Computed values

When CuAu-ordered CuGaS2 (P-4m2) is calculated with the Wannier-Mott model (on r2SCAN's masses and permittivity), the radius of the exciton by the Wannier-Mott model is 31.2 Å and the binding energy of the exciton by the Wannier-Mott model is 0.032 eV.
When ordered TlI0.5Br0.5 (Fm-3m, #225) is calculated with the Wannier-Mott model (on r2SCAN's masses and permittivity), the radius of the exciton by the Wannier-Mott model is 25.9 Å and the binding energy of the exciton by the Wannier-Mott model is 0.045 eV.